Computed values

Task: estimate the HSE06 on r2SCAN geometries result for an O atom (bonded to 2 In and 1 Ga; 3.53 Å from the defect) at an O vacancy holding one H (charge +1; as H on metal; the missing O was bonded to 2 In and 1 Ga; nearest metals Ga at 1.9 Å, In at 2.1 Å, In at 2.7 Å, In at 3.5 Å and In at 3.6 Å) in InGaZnO₄ with an amorphous structure (remark: such values missed their lab check; a learned potential made the glass).
Answer: ¹⁷O quadrupolar coupling constant C_Q 5.67 MHz